| Formula | System | Theory | Remark | Interstitial H migration energy along [-101] [eV] | Interstitial H migration energy along [1-21] [eV] |
|---|---|---|---|---|---|
| H diffusion along the coincidence interface of Rh(111) with Al-terminated α-Al2O3(0001) | 3:1 heterointerface supercell, azimuthal angle 30°, misfit strain of -2.2% and -2.2% accommodated in Al2O3 | r2SCAN | this method missed its lab check; an idealized interface; the cell's two interfaces act on each other across the thin layer | 0.29 | 0.29 |